Calculated properties

Within r²SCAN+U, Ba3FeRu2O9 (P63/mmc) (at 300 K) is found to have a wavenumber below which vibrational modes carry 50% of the heat current of 58 cm^-1 and a wavenumber below which vibrational modes carry 90% of the heat current of 178 cm^-1.